With r²SCAN, we obtain for Ba₃Zn₂Ga₃ in C2/m an unscreened intraband plasma energy of 3.03 eV, a minimum unscreened plasma energy over polarizations of 1.96 eV, a lowest plasmon excitation energy of 9.77 eV, a localized surface plasmon resonance quality factor −ε1/ε2 at 633 nm of 0.54, a percentage of solar radiation absorbed by an opaque slab of 42 % and a visible light transmittance of a 10 nm film of 40 %.
With r²SCAN, we obtain for CuSc5Se4 in I4/m an unscreened intraband plasma energy of 1.96 eV, a minimum unscreened plasma energy over polarizations of 1.62 eV, a lowest plasmon excitation energy of 11.41 eV, a localized surface plasmon resonance quality factor −ε1/ε2 at 633 nm of 0.05, a percentage of solar radiation absorbed by an opaque slab of 54 % and a visible light transmittance of a 10 nm film of 50 %.
Calculations on CeIr2Si in I41/amd with r²SCAN yield an unscreened intraband plasma energy of 1.65 eV, a minimum unscreened plasma energy over polarizations of 0.84 eV, a lowest plasmon excitation energy of 16.23 eV, a percentage of solar radiation absorbed by an opaque slab of 45 %, a visible light transmittance of a 10 nm film of 17 % and a width of the energy range where the principal components of Re ε differ in sign of 0.00 eV.
With r²SCAN, we obtain for CrIrPt₂ in P4/mmm an unscreened intraband plasma energy of 6.44 eV, a minimum unscreened plasma energy over polarizations of 6.24 eV, a localized surface plasmon resonance quality factor −ε1/ε2 at 633 nm of 0.21, a percentage of solar radiation absorbed by an opaque slab of 31 %, a visible light transmittance of a 10 nm film of 15 % and a width of the energy range where the principal components of Re ε differ in sign of 0.00 eV.
Calculations on Cu₃In in Pmmn with r²SCAN yield an unscreened intraband plasma energy of 8.25 eV, a minimum unscreened plasma energy over polarizations of 7.78 eV, a lowest plasmon excitation energy of 12.10 eV, a localized surface plasmon resonance quality factor −ε1/ε2 at 633 nm of 3.7, a percentage of solar radiation absorbed by an opaque slab of 21 % and a visible light transmittance of a 10 nm film of 58 %.
With r²SCAN, we obtain for LaPd₈Bi₂ in Immm an unscreened intraband plasma energy of 3.25 eV, a minimum unscreened plasma energy over polarizations of 2.30 eV, a lowest plasmon excitation energy of 10.70 eV, a localized surface plasmon resonance quality factor −ε1/ε2 at 633 nm of 0.39, a percentage of solar radiation absorbed by an opaque slab of 39 % and a visible light transmittance of a 10 nm film of 28 %.
Calculations on NiRuSi in Pnma with r²SCAN yield an unscreened intraband plasma energy of 2.47 eV, a minimum unscreened plasma energy over polarizations of 2.42 eV, a lowest plasmon excitation energy of 22.95 eV, a percentage of solar radiation absorbed by an opaque slab of 46 %, a visible light transmittance of a 10 nm film of 22 % and a width of the energy range where the principal components of Re ε differ in sign of 0.00 eV.
Calculations on Ir5CuGa4 in P4/mmm with r²SCAN yield an unscreened intraband plasma energy of 5.02 eV, a minimum unscreened plasma energy over polarizations of 3.90 eV, a lowest plasmon excitation energy of 20.53 eV, a percentage of solar radiation absorbed by an opaque slab of 44 %, a visible light transmittance of a 10 nm film of 27 % and a width of the energy range where the principal components of Re ε differ in sign of 0.00 eV.
With r2SCAN+rVV10, we obtain for TlAgI₃ in P2₁/m an unscreened intraband plasma energy of 1.85 eV, a minimum unscreened plasma energy over polarizations of 0.70 eV, a lowest plasmon excitation energy of 13.78 eV, a percentage of solar radiation absorbed by an opaque slab of 72 %, a visible light transmittance of a 10 nm film of 91 % and a width of the energy range where the principal components of Re ε differ in sign of 0.48 eV.
Calculations on HfNi₄Cu in F4̄3m with r²SCAN yield an unscreened intraband plasma energy of 3.91 eV, a lowest plasmon excitation energy of 9.77 eV, a localized surface plasmon resonance quality factor −ε1/ε2 at 633 nm of 0.55, a percentage of solar radiation absorbed by an opaque slab of 36 %, a visible light transmittance of a 10 nm film of 25 % and an interband ε2 averaged over 800–2500 nm of 59.
Calculations on CaZr₂S₄ in Cmcm with r²SCAN yield an unscreened intraband plasma energy of 2.36 eV, a minimum unscreened plasma energy over polarizations of 1.49 eV, a lowest plasmon excitation energy of 1.77 eV, an optical transparency window width ΔE above the plasmon of 0.00 eV, a percentage of solar radiation absorbed by an opaque slab of 65 % and a visible light transmittance of a 10 nm film of 58 %.
Calculations on La₂RhSe in Cmcm with r2SCAN+rVV10 yield an unscreened intraband plasma energy of 3.40 eV, a minimum unscreened plasma energy over polarizations of 1.27 eV, a lowest plasmon excitation energy of 11.15 eV, a percentage of solar radiation absorbed by an opaque slab of 54 %, a visible light transmittance of a 10 nm film of 35 % and a width of the energy range where the principal components of Re ε differ in sign of 0.00 eV.
With r²SCAN, we obtain for Ca2RhIr3Ge4 in P-4m2 an unscreened intraband plasma energy of 3.93 eV, a minimum unscreened plasma energy over polarizations of 2.09 eV, a lowest plasmon excitation energy of 18.44 eV, a localized surface plasmon resonance quality factor −ε1/ε2 at 633 nm of 0.46, a percentage of solar radiation absorbed by an opaque slab of 39 % and a visible light transmittance of a 10 nm film of 31 %.
Calculations on PdAuSi in F-43m with r²SCAN yield an unscreened intraband plasma energy of 8.57 eV, a lowest plasmon excitation energy of 16.21 eV, a localized surface plasmon resonance quality factor −ε1/ε2 at 633 nm of 4.9, a percentage of solar radiation absorbed by an opaque slab of 18 %, a visible light transmittance of a 10 nm film of 59 % and an interband ε2 averaged over 800–2500 nm of 9.3.
Calculations on Nb₃V₃Ir₂ in R32 with r²SCAN yield an unscreened intraband plasma energy of 3.92 eV, a lowest plasmon excitation energy of 10.33 eV, a localized surface plasmon resonance quality factor −ε1/ε2 at 633 nm of 0.12, a percentage of solar radiation absorbed by an opaque slab of 34 %, a visible light transmittance of a 10 nm film of 11 % and a width of the energy range where the principal components of Re ε differ in sign of 0.00 eV.
Calculations on AgTi₂S₄ in Fd3̄m with r²SCAN yield an unscreened intraband plasma energy of 1.82 eV, a lowest plasmon excitation energy of 18.88 eV, a percentage of solar radiation absorbed by an opaque slab of 67 %, a visible light transmittance of a 10 nm film of 44 % and an interband ε2 averaged over 800–2500 nm of 7.7.